Simulation summary

Formula & Space group & Case & Method & Remark & Result \\
\hline
α-cristobalite SiO$_2$(101) with single silanols (one OH per surface Si) at 4.9 per nm² & - & reaction O-Fe(acac)2* + H2O → O-Fe(OH)(acac)* + Hacac (co-reactant's ligand exchange; following O-H* + Fe(acac)3 → O-Fe(acac)2* + Hacac; the grafted Fe is bonded to one O of the surface), 1.63 nm² cell & r²SCAN+rVV10 & - & R(Fe-O) in the transition-state geometry, longer of the two bonds broken 2.20 angstrom; lower bound on the imaginary frequency of the transition state 647 1/cm \\
an As dangling bond (backed by one As, one Ga and one In) near the interface of Al2O3 on As-terminated In0.5Ga0.5As(001) & - & 1.4 Å into the In0.5Ga0.5As from interface 2, the lower As-terminated (001) face of In0.5Ga0.5As against Al2O3, total charge 0, reaction: As-H + HCl → As-Cl + H2 & r²SCAN & one path at one site in one model; not checked against measurements & reaction energy from isolated reactants to isolated products 0.15 eV \\
a shorted capacitor of tetragonal (P4mm) PbZr0.5Ti0.5O3 (001) between Co-ended CoAl(001) electrodes & - & 16 cation planes thick, ending in (Zr,Ti)O2 below and PbO above, ordered alloy, CsCl-type CoAl strained to fit the film, abrupt single-domain model, polarized away from the top interface, at the interface that the polarization points toward & r²SCAN+rVV10 & not checked against measurements & film–electrode spacing, measured from the outermost cations to the first electrode plane 1.69 angstrom; rumpling of the electrode's first atomic plane 0.00 angstrom; area-normalized Bader charge of the adjacent half-electrode -0.22 e/nm²; average Bader charge of the film's outermost O atoms -1.25 e; z(outermost O) − z(outermost cations) in the film (z pointing outward) -0.27 angstrom \\
wurtzite AlN with Ca on 8.33% of the cation sites and Hf on 8.33% of the cation sites & - & (0001) film at 0% biaxial strain, one quasi-random Al40Ca4Hf4N48 cell, uniform polarization reversal through the layered hexagonal structure & r²SCAN+rVV10 & - & cell volume per cation at the saddle point 20.17 Å3; transition-state c/a ratio 1.418; calculated VBM–CBM gap (at the transition state) 2.2 eV \\
GaSb & F-43m & in tension along [211], other stresses relaxed & r²SCAN & - & tensile stress (true) at 15% extension 9.39 GPa; tensile stress (true) at 17.5% extension 9.88 GPa; tensile stress (true) at 19.1% extension 9.99 GPa; tensile stress (true) at 20% extension 9.88 GPa; tensile stress (true) at 21.2% extension 9.77 GPa; tensile stress (true) at 22.5% extension 9.27 GPa \\
4H-silicon carbide & P6$_3$mc & Gd atom occupying a C lattice site (GdC), 4H polytype, quasi-cubic (k) C site, charge +2, 1 unpaired electron, Gd relaxed off the site, no free-carrier scattering, 1e20 defects/cm³, averaged over directions & r²SCAN + T-matrix and Boltzmann transport & this method missed its lab check on dopants that give free carriers; the defect's scattering is probably a little low; leaves out scattering by the defect's spin or reorientation; may not be converged in the phonon mesh & LTC at 300 K with the defect modelled solely by changes in interatomic force constants 138 W m-1 K-1 \\
RP-phase Ca$_4$Hf$_3$O$_{10}$ & - & (001) film at +2% biaxial strain, space group P21/c, the ideal Ruddlesden-Popper cell's axes a ≤ b, single domain at 0 K and fixed strain & GGA-PBEsol & not checked against measurements; the Ruddlesden-Popper cell can't hold tilts that may lower it & mean static relative permittivity 27.8; zero-frequency dielectric constant for E ⊥ film plane 21.3; a-axis static dielectric constant 31.2; zero-frequency dielectric constant for E ∥ b 31.2; ε$_c$(0) 21.2 \\
wz-ZnO:Na,Y with 8.33% Na and 8.33% Y as percentages of all cation sites & - & stress-free, one quasi-random Zn40Na4Y4O48 cell, lowest unconstrained path found for polarization reversal in 48 formula units & r²SCAN+rVV10 & - & cell volume per cation at the saddle point 24.65 Å3; transition-state c/a ratio 1.483; calculated VBM–CBM gap (at the transition state) 1.4 eV \\